With DFT-PBE, we obtain for MnPtGe in P6₃/mmc (alternating spin-up and spin-down (0001) planes) a V/N of 15.4 Å³ per atom.